First-principles data

formula, system, method, remark, ¹¹⁵In quadrupole coupling C_Q (eQV_zz/h) [MHz]
a-InGaZnO4 obtained at a quenching rate of 270 K ps⁻¹, "In atom (bonded to 6 O; 3.31 Å from the defect) at interstitial H (charge -1; as H on metal; nearest metals Zn at 1.7 Å, In at 1.8 Å, Ga at 2.5 Å, Zn at 3.3 Å and Zn at 3.3 Å)", LAK on r²SCAN geometries, "such values missed their lab check, which had only other elements; a learned potential made the glass; usually not the lowest form at this charge", -145